ZnTi₃O [Cmcm], (130)-oriented surface
functional: r2SCAN
remark: on (130), with the saddle 0.34 eV below the gas
r²SCAN barrier height Eb for dissociative chemisorption of gaseous H₂: 0 eV